Calculated properties

AlLa$_4$SiNO$_8$ [No. 14] was studied in DFT (r2SCAN), where its lowest optical phonon at the zone centre (negative if imaginary) equals 67.23 cm⁻¹. Al$_6$CuNiRh$_2$ [No. 38] was studied in PET-OMat-S (machine-learned potential), where its lowest optical phonon at the zone centre (negative if imaginary) equals -48.82 cm⁻¹. Mg$_2$NbZr$_3$C$_2$ [No. 156] was studied in hybrid DFT (HSE06), where its lowest optical phonon at the zone centre (negative if imaginary) equals 41.23 cm⁻¹. Eu2H3I [P-3m1] was studied in hybrid DFT (HSE06), where its lowest optical phonon at the zone centre (negative if imaginary) equals 67.77 cm⁻¹. Within DFT (PBEsol), PbMg$_3$SrN$_4$ [No. 8] is found to have a lowest optical phonon at the zone centre (negative if imaginary) of 48.36 cm⁻¹. Within SevenNet-l3i5 (machine-learned potential), Ni$_5$Co$_6$Nb [No. 65] is found to have a lowest optical phonon at the zone centre (negative if imaginary) of -96.61 cm⁻¹. plutonium(III) oxysulfide [No. 164] was studied in MACE-MPA-0 (machine-learned potential), where its lowest optical phonon at the zone centre (negative if imaginary) equals 71.98 cm⁻¹. Within DFT (PBEsol), Ge$_2$N$_2$O [No. 36] (+2% uniaxial strain along [010], other dimensions held) is found to have a lowest optical phonon at the zone centre (negative if imaginary) of 139.1 cm⁻¹, a mean electronic relative permittivity of 4.109 and a long-wavelength refractive index (mean over directions) of 2.027. Experiment gives Ge2N2O (phase not stated) a refractive index of 1.8 (film, GeO2 layer nitrided by long ammonia anneal). Within PET-OMAD-S (machine-learned potential), Sn$_5$Ge$_6$C [No. 156] is found to have a lowest optical phonon at the zone centre (negative if imaginary) of 23.35 cm⁻¹. Within PET-OMat-S (machine-learned potential), GaCu$_8$Ge$_2$ [No. 71] is found to have a lowest optical phonon at the zone centre (negative if imaginary) of 59.56 cm⁻¹. Within PET-OMat-S (machine-learned potential), Mo$_2$Ta$_4$C$_3$ [No. 156] is found to have a lowest optical phonon at the zone centre (negative if imaginary) of 46.64 cm⁻¹. W$_8$Ta$_2$Al [No. 12] was studied in DFT (PBEsol), where its lowest optical phonon at the zone centre (negative if imaginary) equals 88.84 cm⁻¹.